DFT results

rhombohedral Al₆BAs₇ (space group R3m) by HSE => calculated band gap Eg 1.1 eV
orthorhombic SnGe₃Si₆ (space group Imm2) by HSE => calculated band gap Eg 0.7 eV
LiSr4TaNb2O12 (space group I4/mmm) by evGW@r2SCAN => calculated band gap Eg 4.8 eV
rhombohedral Al₄PtRu₃ (space group R3̄m), +1.5% biaxial strain in the (0001) plane, other dimensions held by MVS => calculated band gap Eg 0.0 eV